DFT results

Q: What does DFT-r2SCAN give for BaSbO3 (space group P-1) (remark: doubtful)?
A: The electron effective mass m* is 0.28 m_0.

Q: What does HSE12s give for Li6AsSb (space group P-6m2)?
A: The electron effective mass m* is 0.28 m_0.

Q: What does DFT-HSE06 give for ScCaSeS (space group R3m)?
A: The DOS near EF (about ±0.2 eV) is 0.360 states/eV per atom, the ⟨vF⟩ is 5.757 10⁵ m/s, the shear modulus (VRH average) is 51.22 GPa, the Hill Young's modulus EH is 125.1 GPa, the elastic modulus C11 is 139.1 GPa and the elastic modulus C12 is 35.19 GPa.

Task: estimate the PET-OMat-S (machine-learned potential) result for RuBaAs (space group P4/nmm) (+1% biaxial strain parallel to (001)).
Answer: volume per atom 30.0 A^3/atom

Task: estimate the HISS result for AgZrHf2 (space group P4/mmm) (in the Hf2NbAg lattice) (remark: doubtful: it relaxed to a cell whose proportions differ from the given one's by over 8%).
Answer: calculated bandgap energy 0.00 eV

Task: estimate the DFT-PBEsol result for AlInZrY (space group P4mm).
Answer: calculated bandgap energy 0.00 eV

Q: What does DFT-HSE06 give for rhombohedral BiBa2SbO6?
A: The lowest optical-branch frequency at the BZ center (negative for an imaginary mode) is 22.48 cm-1.

Task: estimate the DFT-r2SCAN result for Co4MnSc (space group F-43m).
Answer: enthalpy of formation -0.27 eV per atom

In the lab, SnCo2Sc (Fm-3m) shows a saturation moment per atom of 0.255 μB (at 4.2 or 5 K).
Task: estimate the HSE03 result for SnCo2Sc (space group Fm-3m).
Answer: magnetic moment per atom 0.74 μB per atom

Q: What does GAM give for CdSrBaBr6 (space group Imm2)?
A: The electron effective mass m* is 0.44 m_0.

Task: estimate the DFT-PBEsol result for Cd2CaCs2S4 (space group C2/m) (under uniaxial strain of +1.2% in the [100] direction).
Answer: static dielectric constant ε0 12.2

Task: estimate the DFT-r2SCAN result for Li3NaB2F10 (space group C2/m).
Answer: lowest optical-branch frequency at the BZ center (negative for an imaginary mode) 51.29 cm-1